* AlSi4C4N (space group P3m1): DFT (r2SCAN) K0 223 GPa
* rhombohedral NaCo3GeO8 (space group R-3m): DFT (r2SCAN) K0 71 GPa
* tetragonal Hg4CdSe5 (space group I-4m2): r2SCAN+rVV10 K0 52 GPa
* KHgF3 (space group Pnma): DFT (r2SCAN) K0 53 GPa
* trigonal NaTh2Ga2Ge2N2 (space group P-3m1): r2SCAN+rVV10 K0 63 GPa
* tetragonal Ba2Nb7O8Cl2 (space group I4/mmm): DFT (r2SCAN) K0 111 GPa
* orthorhombic Ba6Zn2MnHfMo2O18 (space group Immm): r2SCAN+U K0 141 GPa
* tetragonal bismuth cuprate (Bi2CuO4) (space group P4/ncc): r2SCAN+U K0 61 GPa
* hexagonal SrIn2As2 (space group P63/mmc): r2SCAN+rVV10 K0 53 GPa
* trigonal GeSi (space group P-3m1): DFT (r2SCAN) K0 84 GPa
* monoclinic YBi6SbS12 (space group P21/m): r2SCAN+rVV10 K0 39 GPa
* LiTcO4 (space group P-1): DFT (r2SCAN) K0 28 GPa
* tetragonal Th2GeSe (space group I41/amd): r2SCAN+rVV10 K0 100 GPa
* trigonal GdCu18In8Ga9O36 (space group P-3m1): DFT (r2SCAN) K0 150 GPa
* triclinic KNi2Al2Ge2SbO12 (space group P-1): r2SCAN+U K0 63 GPa
* tetragonal BaY2PdO5 (space group P4/mbm): r2SCAN+rVV10 K0 151 GPa
* cubic Ba4HfBi4 (space group P-43n): r2SCAN+rVV10 K0 31 GPa
* monoclinic Li3Zn4GaAl2Si10S10 (space group Cm): r2SCAN+rVV10 K0 68 GPa
* tetragonal Ti3BeGe4Sb2 (space group P4/nmm): DFT (r2SCAN) K0 113 GPa
* rhombohedral CuBe4AlO6 (space group R-3m): r2SCAN+U K0 211 GPa
* orthorhombic Ir8Si (space group Cmmm): DFT (r2SCAN) K0 335 GPa
* hexagonal RbW3Te3 (space group P63/m): r2SCAN+rVV10 K0 35 GPa
* orthorhombic scandium digermanide (ScGe2) (space group Cmcm): DFT (LDA) K0 96 GPa
* orthorhombic Ni5GeSb (space group Cmcm): DFT (r2SCAN) K0 61 GPa
* triclinic Gd8AuGa7O24 (space group P-1): DFT (r2SCAN) K0 180 GPa
* triclinic CsSr3Nb8O16 (space group P-1): DFT (r2SCAN) K0 136 GPa
* Sr2HfSe4 (space group Pbca): r2SCAN+rVV10 K0 52 GPa
* hexagonal Li10Ba2Cu19 (space group P-6m2): DFT (r2SCAN) K0 40 GPa
* Ta4CN3 (space group P63/mmc): DFT (r2SCAN) K0 346 GPa
* rhombohedral CsLi2Bi (space group R-3m): r2SCAN+rVV10 K0 16 GPa
* tetragonal CsPd2AlGe (space group P4/nmm): r2SCAN+rVV10 K0 30 GPa
* rhombohedral ScHfN (space group R3m): DFT (r2SCAN) K0 146 GPa